Simulation summary

We ran transition-state theory on RPBE with r2SCAN+rVV10's prefactor on a single Cu adatom on Mo(110) with Ta in a quarter of its top layer (remark: not checked against measurements; the added element's arrangement is assumed) and found that its rate per path of hopping in the easiest direction (25 °C) is 6.4e+06 s⁻¹, its rate per path of hopping in the easiest direction (100 °C) is 7.7e+07 s⁻¹, its rate per path of hopping in the easiest direction (250 °C) is 1.3e+09 s⁻¹ and its rate per path of hopping in the easiest direction (400 °C) is 6.2e+09 s⁻¹.